Computed values

bare (110) face of tungsten, HfI4 adsorbed on a full inhibitor layer of acetylacetone (enol) (bound by Hacac → C5H7O2* + ½ H2; 2.7 per nm²), A = 1.48 nm², P = 10 Pa; transition-state theory on rev-vdW-DF2//r2SCAN+rVV10 (remark: not checked against measurements; with estimated vibrations); log10 of the fractional coverage of physisorbed or chemisorbed intact molecules in equilibrium with the gas at 250 °C, not counting reactions -10.4
amorphous Si$_{3}$N$_{4}$ surface with 4.3 NH$_{2}$ nm⁻² and 4.3 NH nm⁻², tetrakis(dimethylamido)hafnium adsorbed on a full inhibitor layer of 2,2,6,6-tetramethyl-3,5-heptanedione (enol) (bound by Hthd + NH2* → C11H19O2* + NH3; 1.7 per nm²), A = 1.16 nm², P = 10 Pa; transition-state theory on r2SCAN+rVV10 (remark: not checked against measurements; one patch of a glass that a learned potential made; the slab has a lower form; with estimated vibrations); log10 of the fractional coverage of physisorbed or chemisorbed intact molecules in equilibrium with the gas at 250 °C, not counting reactions -9.5
bare TiSi$_{2}$ (C54) (001), bis(cyclopentadienyl)dihydridomolybdenum adsorbed, A = 1.57 nm², P = 10 Pa; transition-state theory on rev-vdW-DF2//r2SCAN+rVV10 (remark: not checked against measurements; the adsorbed molecule has a nearly broken bond; the slab has a lower form); log10 of the fractional coverage of physisorbed or chemisorbed intact molecules in equilibrium with the gas at 250 °C, not counting reactions 0.0
bare (0001) face of ruthenium, tricarbonyl(trimethylenemethane)ruthenium adsorbed on a full inhibitor layer of butylamine (bound by BuNH2 → C4H10N* + ½ H2; 2.5 per nm²), A = 1.57 nm², P = 10 Pa; transition-state theory on rev-vdW-DF2//r2SCAN+rVV10 (remark: not checked against measurements; it binds more strongly between the inhibitors; with estimated vibrations); log10 of the fractional coverage of physisorbed or chemisorbed intact molecules in equilibrium with the gas at 250 °C, not counting reactions -9.4
bare TiN(100), bis(tert-butylimido)bis(dimethylamido)molybdenum adsorbed on a full inhibitor layer of aniline (bound by aniline → C6H6N* + ½ H2; 4.5 per nm²), 1.78 nm² cell, gas at 10 Pa; transition-state theory on rev-vdW-DF2//r2SCAN+rVV10 (remark: not checked against measurements; its electronic state is in doubt; with estimated vibrations); log10 of the fractional coverage of physisorbed or chemisorbed intact molecules in equilibrium with the gas at 250 °C, not counting reactions -10.8
amorphous SiO$_{2}$ with 4.1 OH/nm², tetraisopropoxohafnium adsorbed on a full inhibitor layer of acetic acid (bound by AcOH + OH* → C2H3O2* + H2O; 3.4 per nm²), A = 1.45 nm², P = 10 Pa; transition-state theory on ωB97M-V//r2SCAN+rVV10 (remark: not checked against measurements; one patch of a glass that a learned potential made; the slab has a lower form; with estimated vibrations); log10 of the fractional coverage of physisorbed or chemisorbed intact molecules in equilibrium with the gas at 250 °C, not counting reactions -1.9
bare (111) face of platinum, dicarbonyl(cyclopentadienyl)(ethyl)ruthenium adsorbed, A = 1.07 nm², P = 10 Pa; transition-state theory on rev-vdW-DF2//r2SCAN+rVV10 (remark: this method missed its lab check on desorption; its electronic state is in doubt); log10 of the fractional coverage of physisorbed or chemisorbed intact molecules in equilibrium with the gas at 250 °C, not counting reactions 0.0
AlN(0001), with NH2 on three in four of the top Al atoms and NH3 on the rest, butylphosphonic acid adsorbed, 1.00 nm² cell, gas at 10 Pa; transition-state theory on r2SCAN+rVV10 (remark: not checked against measurements; the polar slab has an unscreened field); log10 of the fractional coverage of physisorbed or chemisorbed intact molecules in equilibrium with the gas at 250 °C, not counting reactions -6.0
amorphous Al2O3 with 7.2 OH per nm², phenylphosphonic acid adsorbed, 1.11 nm² cell, gas at 10 Pa; transition-state theory on ωB97M-V//r2SCAN+rVV10 (remark: not checked against measurements; includes a surface proton's move; one patch of a glass that a learned potential made; the slab has a lower form); log10 of the fractional coverage of physisorbed or chemisorbed intact molecules in equilibrium with the gas at 250 °C, not counting reactions 0.0
amorphous TiO$_{2}$ with 4.1 OH/nm², HfCl4 adsorbed on a full inhibitor layer of butylphosphonic acid (bound by BuPO3H2 + OH* → PC4H10O3* + H2O; 3.4 per nm²), A = 1.46 nm², P = 10 Pa; transition-state theory on HSE06-D3(BJ)//r2SCAN+rVV10 (remark: not checked against measurements; one patch of a glass that a learned potential made; with estimated vibrations); log10 of the fractional coverage of physisorbed or chemisorbed intact molecules in equilibrium with the gas at 250 °C, not counting reactions 0.0
bare (110) face of molybdenum, Mo(C6H6)2 adsorbed on a full inhibitor layer of acetic acid (bound by AcOH → C2H3O* + O* + ½ H2; 3.9 per nm²), A = 1.54 nm², P = 10 Pa; transition-state theory on rev-vdW-DF2//r2SCAN+rVV10 (remark: not checked against measurements; a structure isn't fully relaxed; with estimated vibrations); log10 of the fractional coverage of physisorbed or chemisorbed intact molecules in equilibrium with the gas at 250 °C, not counting reactions -3.2
a-MoO$_{3}$ with 4.1 OH/nm² (Mo native oxide model), tricarbonyl(trimethylenemethane)ruthenium adsorbed on a full inhibitor layer of acetic acid (bound by AcOH + OH* → C2H3O2* + H2O; 4.1 per nm²), less one molecule per cell,, A = 1.46 nm², P = 10 Pa; transition-state theory on rev-vdW-DF2//r2SCAN+rVV10 (remark: not checked against measurements; a structure isn't fully relaxed; one patch of a glass that a learned potential made; the reference layer relaxed to a lower form; with estimated vibrations); log10 of the fractional coverage of physisorbed or chemisorbed intact molecules in equilibrium with the gas at 250 °C, not counting reactions -9.9
H-terminated Si(100)-(2×1), one H per surface dimer atom, GeH4 adsorbed, A = 1.18 nm², P = 10 Pa; transition-state theory on HSE06-D3(BJ)//r2SCAN+rVV10 (remark: not checked against measurements); log10 of the fractional coverage of physisorbed or chemisorbed intact molecules in equilibrium with the gas at 250 °C, not counting reactions -7.9
amorphous HfO$_{2}$ with 6.7 OH/nm², tetrakis(dimethylamido)hafnium adsorbed on a full inhibitor layer of acetylacetone (enol) (bound by Hacac + OH* → C5H7O2* + H2O; 3.3 per nm²), A = 1.19 nm², P = 10 Pa; transition-state theory on HSE06-D3(BJ)//r2SCAN+rVV10 (remark: not checked against measurements; one patch of a glass that a learned potential made; with estimated vibrations); log10 of the fractional coverage of physisorbed or chemisorbed intact molecules in equilibrium with the gas at 250 °C, not counting reactions -8.3
amorphous Ta$_{2}$O$_{5}$ with 4.7 OH/nm², bis(ethylcyclopentadienyl)ruthenium adsorbed on a full inhibitor layer of butylphosphonic acid (bound by BuPO3H2 + OH* → PC4H10O3* + H2O; 4.7 per nm²), less one molecule per cell,, A = 1.27 nm², P = 10 Pa; transition-state theory on HSE06-D3(BJ)//r2SCAN+rVV10 (remark: not checked against measurements; one patch of a glass that a learned potential made; the reference layer relaxed to a lower form; the slab has a lower form; with estimated vibrations); log10 of the fractional coverage of physisorbed or chemisorbed intact molecules in equilibrium with the gas at 250 °C, not counting reactions -7.7
hydrogen-passivated Si$_{0.5}$Ge$_{0.5}$(100)-(2×1) surface with a single H on every dimer atom, HfCl4 adsorbed, A = 1.22 nm², P = 10 Pa; transition-state theory on HSE06-D3(BJ)//r2SCAN+rVV10 (remark: not checked against measurements; one random arrangement of the alloy); log10 of the fractional coverage of physisorbed or chemisorbed intact molecules in equilibrium with the gas at 250 °C, not counting reactions -6.0
hydroxylated monoclinic ZrO2(-111), with 4.5 bridging OH per nm², tricarbonyl(1,3-cyclohexadiene)ruthenium adsorbed, 1.33 nm² cell, gas at 10 Pa; transition-state theory on r2SCAN+rVV10 (remark: not checked against measurements); log10 of the fractional coverage of physisorbed or chemisorbed intact molecules in equilibrium with the gas at 250 °C, not counting reactions -6.7